1. Si(111), with one Cl on each top Si atom, etch step (*Si)2SiCl2 + F2(g) → (*Si)SiCl2F + *SiF (F2 breaking the Si-Si back bond; once the site has reacted with 1 Cl2), 1.15 nm² cell: transition-state theory on RPBE//r2SCAN+rVV10 (remark: r2SCAN+rVV10 missed its lab check on barriers; a lower path may exist; a structure isn't fully relaxed; an adsorbed atom starts beneath the surface; includes the strain of a crowded layer) log10 of the pseudo-first-order rate constant in s⁻¹ per free site, from the gas at 1 Torr and 25 °C -10.6, log10 of the pseudo-first-order rate constant in s⁻¹ per free site, from the gas at 1 Torr and 250 °C -4.5, log10 of the pseudo-first-order rate constant in s⁻¹ per free site, from the gas at 1 Torr and 600 °C -1.1